Computed values

At the r2SCAN+rVV10 level, a pseudomorphic Fe overlayer on V(100) (1 monolayer) (remark: the slab's magnetism may be an artefact) shows a work function of 4.04 eV, a shortest distance from the first layer to substrate V of 2.47 Å, a Bader charge per atom of the first layer of -0.45 e, a magnitude of the top layer's Hirshfeld spin moment per atom of 2.88 μB and a top layer's d-band centre relative to the Fermi level of -1.58 eV.
According to RPBE at r2SCAN's lattice, a nearest-neighbor C_i–Ga_Si pair in Si (elemental silicon) (charge -1, Cs symmetry, local vibrational mode: the highest of 3) has a harmonic wavenumber (64-site cell, one k-point) of 1064 cm-1.
According to PBEsol ΔSCF on r2SCAN+rVV10 geometries, an N atom (bonded to H and 2 C) of intact adsorbed imidazole on Ru(0001), with a quarter layer of O in hcp hollows (2×2) (coverage 0.99 per nm²) (remark: its lab check passed, but had no case like this; the hole is probably overscreened in this small cell) has a core-level N 1s binding energy (from the Fermi level, calibrated to one measured line) of 401.25 eV.
According to DFT-HSE06, a Mg_C center in diamond (carbon) (charge -1, spin 1/2, about C3v symmetry, nucleus: Mg with 12 C at 1.83 to 2.57 Å, part of the defect, 1.88 Å from the atom with the most spin) (remark: the isotropic part lacks core polarization) has a principal ²⁵Mg hyperfine value (smallest in size) of -4.32 MHz, a principal ²⁵Mg hyperfine value (middle in size) of 17.4 MHz and a principal ²⁵Mg hyperfine value (largest in size) of 17.4 MHz.
At the r2SCAN+rVV10 level, butanal adsorbed on 4H-SiC(0001), with one OH on each top Si atom (coverage 1.02 per nm², intact) (remark: an idealized termination) shows a shortest hydrogen bond (O-H···O, from the surface's H to the acceptor) of 1.95 Å.
At the r2SCAN-D4//ωB97X-D3(BJ) level, the gas-phase dissociative ionization e⁻ + GeMeBr → GeBr⁺ + CH3 + 2 e⁻ (remark: not checked against measurements) shows a thermochemical threshold energy at 0 K of 9.88 eV.
At the HSE06 on r2SCAN geometries level, an O atom (bonded to 4 In; 3.67 Å from the defect) at an O vacancy holding one H (charge -1; as H on metal; the missing O was bonded to 2 Ga and 1 Zn; nearest metals In at 2.0 Å, In at 2.1 Å, In at 2.4 Å, Ga at 2.8 Å and Ga at 3.5 Å) in amorphous InGaZnO4 (remark: such values missed their lab check; a learned potential made the glass; it may ionize in a larger cell; metals trap two of the electrons, and in HSE06 such forms are almost never as stable as charge +1) shows a quadrupole coupling C_Q of ¹⁷O of -1.19 MHz.
According to DFT-PBEsol, a V_Si center in NiSi2 (nickel disilicide) [Fm-3m, no. 225] (remark: the same calculation in r2SCAN missed its lab check on diffusion in compounds; which defect holds an off-stoichiometry is unsure) has an activation energy of diffusion, formation plus migration (stoichiometric crystal at 300 °C) of 2.02 eV.